{"compound": "Au/a-SiO2", "method": "DFT-r2SCAN", "remark": "a learned potential made the glass", "effective gate work function φm,eff [eV]": 4.90, "vacuum work function of the separated metal slab [eV]": 5.15, "unrelaxed work of separation [J/m²]": 0.06}
{"compound": "Y3Au/a-Al2O3", "method": "DFT-r2SCAN", "remark": "a learned potential made the glass; this method failed a lab check: effective work function on HfO₂", "effective gate work function φm,eff [eV]": 3.34}
{"compound": "Os/a-SiO2", "method": "DFT-r2SCAN", "remark": "a learned potential made the glass", "effective gate work function φm,eff [eV]": 4.63, "vacuum work function of the separated metal slab [eV]": 4.88, "unrelaxed work of separation [J/m²]": 0.845}
{"compound": "Ta/a-Al2O3", "method": "DFT-r2SCAN", "remark": "a learned potential made the glass; this method failed a lab check: effective work function on HfO₂", "effective gate work function φm,eff [eV]": 3.81}
{"compound": "IrMn/a-SiO2", "method": "DFT-r2SCAN", "remark": "a learned potential made the glass", "effective gate work function φm,eff [eV]": 4.64, "vacuum work function of the separated metal slab [eV]": 4.86, "unrelaxed work of separation [J/m²]": 0.851}
{"compound": "AuLa on amorphous HfO2", "method": "DFT-r2SCAN", "remark": "a learned potential made the glass; this method failed a lab check: effective work function on HfO₂", "effective gate work function φm,eff [eV]": 3.42}
{"compound": "BaTl/a-HfO2", "method": "DFT-r2SCAN", "remark": "a learned potential made the glass; this method failed a lab check: effective work function on HfO₂", "effective gate work function φm,eff [eV]": 3.26}
{"compound": "AlPt/a-Al2O3", "method": "DFT-r2SCAN", "remark": "a learned potential made the glass; this method failed a lab check: effective work function on HfO₂", "effective gate work function φm,eff [eV]": 4.29}
{"compound": "Ir/a-HfO2", "method": "DFT-r2SCAN", "remark": "a learned potential made the glass; this method failed a lab check: effective work function on HfO₂", "effective gate work function φm,eff [eV]": 4.73}
{"compound": "Y/a-Al2O3", "method": "DFT-r2SCAN", "remark": "a learned potential made the glass; this method failed a lab check: effective work function on HfO₂", "effective gate work function φm,eff [eV]": 3.47}
{"compound": "AlCu/a-Al2O3", "method": "DFT-r2SCAN", "remark": "a learned potential made the glass; this method failed a lab check: effective work function on HfO₂", "effective gate work function φm,eff [eV]": 3.93}
{"compound": "LaTa/a-HfSiO4", "method": "DFT-r2SCAN", "remark": "a learned potential made the glass; this method failed a lab check: effective work function on HfO₂", "effective gate work function φm,eff [eV]": 3.74}
{"compound": "Hf3Pt/a-HfO2", "method": "DFT-r2SCAN", "remark": "a learned potential made the glass; this method failed a lab check: effective work function on HfO₂", "effective gate work function φm,eff [eV]": 3.40}
{"compound": "HfSb/a-HfO2", "method": "DFT-r2SCAN", "remark": "a learned potential made the glass; this method failed a lab check: effective work function on HfO₂", "effective gate work function φm,eff [eV]": 3.71}
{"compound": "AgPt on amorphous Al2O3", "method": "DFT-r2SCAN", "remark": "a learned potential made the glass; this method failed a lab check: effective work function on HfO₂", "effective gate work function φm,eff [eV]": 4.36}
{"compound": "PtSb/a-HfO2", "method": "DFT-r2SCAN", "remark": "a learned potential made the glass; this method failed a lab check: effective work function on HfO₂", "effective gate work function φm,eff [eV]": 4.76}
{"compound": "Au3Ti/a-HfO2", "method": "DFT-r2SCAN", "remark": "a learned potential made the glass; this method failed a lab check: effective work function on HfO₂", "effective gate work function φm,eff [eV]": 3.98}
{"compound": "AuCa/a-HfO2", "method": "DFT-r2SCAN", "remark": "a learned potential made the glass; this method failed a lab check: effective work function on HfO₂", "effective gate work function φm,eff [eV]": 3.30}
{"compound": "CdPt/a-Al2O3", "method": "DFT-r2SCAN", "remark": "a learned potential made the glass; this method failed a lab check: effective work function on HfO₂", "effective gate work function φm,eff [eV]": 4.43}
{"compound": "AuTi/a-Al2O3", "method": "DFT-r2SCAN", "remark": "a learned potential made the glass; this method failed a lab check: effective work function on HfO₂", "effective gate work function φm,eff [eV]": 4.05}
{"compound": "Au/a-ZrO2", "method": "DFT-r2SCAN", "remark": "a learned potential made the glass; this method failed a lab check: effective work function on HfO₂", "effective gate work function φm,eff [eV]": 4.90}
{"compound": "Co/a-HfO2", "method": "DFT-r2SCAN", "remark": "a learned potential made the glass; this method failed a lab check: effective work function on HfO₂", "effective gate work function φm,eff [eV]": 4.29}
{"compound": "Pt3Nb on amorphous ZrO2", "method": "DFT-r2SCAN", "remark": "a learned potential made the glass; this method failed a lab check: effective work function on HfO₂", "effective gate work function φm,eff [eV]": 4.64}
{"compound": "BaOs/a-HfSiO4", "method": "DFT-r2SCAN", "remark": "a learned potential made the glass; this method failed a lab check: effective work function on HfO₂", "effective gate work function φm,eff [eV]": 3.67}